Calculated properties

ordered Sc₀.₈In₀.₂N (Immm)
functional: r2SCAN+rVV10
formation energy: -1.80 eV per atom